triclinic Ag2W2O7 in P-1, No. 2 was studied in r2SCAN meta-GGA, where its per-axis rms displacement of Ag atoms from equilibrium at 0 K equals 0.047 Å, its per-axis rms displacement of W atoms from equilibrium at 0 K equals 0.030 Å and its per-axis rms displacement of O atoms from equilibrium at 0 K equals 0.061 Å.
Zn3In2Te6 in R3 was studied in HSE06 + SOC, where its intrinsic a-axis conductivity per unit relaxation time (σa/τ) at T = 900 K equals 0.0019 ×10¹⁸ per Ω m s and its intrinsic electrical conductivity in the c direction divided by the relaxation time at 900 K equals 0.0012 ×10¹⁸ per Ω m s.
Within r²SCAN+U, CrSbO4 in Cmmm is found to have a √⟨u_a²⟩ of Cr at 298 K of 0.053 Å, a root mean square displacement (RMSD) of Cr along the crystallographic b axis at 298 K of 0.053 Å, a root-mean-square displacement of chromium along the c axis at 298 K of 0.049 Å, a √⟨u_a²⟩ of Sb at 298 K of 0.047 Å, a root mean square displacement (RMSD) of Sb along the crystallographic b axis at 298 K of 0.055 Å and a root-mean-square displacement of antimony along the c axis at 298 K of 0.043 Å.
monoclinic CsCrCl3 in C2/c, No. 15 (temp. 300 K) was studied in r²SCAN+U+rVV10, where its lattice thermal conductivity equals 0.80 W m-1 K-1, its phonon thermal conductivity of the isotopically pure crystal equals 0.81 W m-1 K-1, its polycrystalline lattice thermal conductivity (100 nm grain size) equals 0.71 W m-1 K-1, its phononic thermal diffusivity equals 0.56 mm²/s, its CV equals 1.44 MJ/(m³ K) and its heat-capacity-weighted relative anharmonic linewidth (% of phonon frequency) equals 5.6.